When orthorhombic LiBaLaS$_3$ (Pnma, no. 62) is calculated with r2SCAN+rVV10, the E$_f$ is -2.30 eV per atom.

We ran r2SCAN on rhombohedral Pr$_2$Zn$_{17}$ (R$\bar{3}$m, no. 166) and found that its bare intraband plasma frequency ħω_p is 4.24 eV, its smallest principal Drude plasma energy ħω_p is 4.17 eV, its first (lowest) plasmon energy is 12.47 eV, its α$_s$ (opaque sample) is 36 %, its daylight transmission at 10 nm thickness is 13 % and its spectral width of the hyperbolic regime is 0.00 eV.

We ran r2SCAN+rVV10 on rhombohedral SbS$_{24}$Cl$_3$ (R3m, no. 160) and found that its principal EFG component V$_{zz}$ at the Sb site is -26.0 ×10²¹ V/m², its antimony electric field gradient (EFG) asymmetry parameter is 0.00, its magnitude of e²qQ/h at the Sb site is 342 MHz, its maximum antimony nuclear quadrupole resonance (NQR) frequency is 103 MHz, its principal EFG component V$_{zz}$ at the Cl site is 19.7 ×10²¹ V/m² and its chlorine electric field gradient (EFG) asymmetry parameter is 0.02.

We ran r2SCAN on triclinic PbMoO$_3$(SeO$_3$) (P$\bar{1}$, no. 2) and found that its valence-band separation E$_{v1}$ − E$_{v2}$ is 0.06 eV.

When monoclinic C$_6$H$_{10}$GdN$_3$O$_{11}$P$_2$ (C2/c, no. 15) is calculated with r2SCAN+rVV10, the E$_f$ is -1.04 eV per atom.

We ran r2SCAN with spin–orbit coupling on rhombohedral Li$_2$Mg$_3$Si$_2$ (R3m, no. 160) and found that its spin-orbit-induced spin splitting in the valence band is 0.00 meV and its conduction-band spin splitting is 0.00 meV.

We ran r2SCAN+rVV10 on monoclinic Rb$_2$(HTe)(SeH) (Pm, no. 6) and found that its valence-band separation E$_{v1}$ − E$_{v2}$ is 0.00 eV.

When tetragonal YFePdSi$_2$ (I$\bar{4}$m2, no. 119) is calculated with r2SCAN, the N_4d(E$_F$) of Y in states/(eV·Y atom) is 0.67, the N_3d(E$_F$) of Fe in states/(eV·Fe atom) is 1.52, the N_4d(E$_F$) of Pd in states/(eV·Pd atom) is 0.23 and the N_3p(E$_F$) of Si in states/(eV·Si atom) is 0.23.